At the DFT (r2SCAN) level, a (111)-oriented surface of L21 ScNi$_{2}$Sn (a half layer of Sc termination above Ni) shows a surface formation energy of 1.75 J/m2.

According to DFT (r2SCAN), a (001)-oriented surface of tetragonal BaNbRhAs$_{2}$ [I-4m2] (a half layer of Ba termination above As) has a surface formation energy of 0.62 J/m2.

At the DFT (r2SCAN) level, the (001) surface of NdOs4B4 [P42/n] (ending in Os2B2 over Nd) shows a surface formation energy of 3.03 J/m2.

At the DFT (r2SCAN) level, a (010)-oriented surface of orthorhombic HfTi$_{2}$N [Cmmm] (Ti termination above HfN) shows a surface formation energy of 2.63 J/m2.